Q: What does HSE give for ordered Sn0.75Ge0.25O (P1) (remark: doubtful: it includes the strain energy of another functional's geometry)?
A: The formation energy referenced to the Pca21 phases of GeO and SnO is -6.191 meV/atom.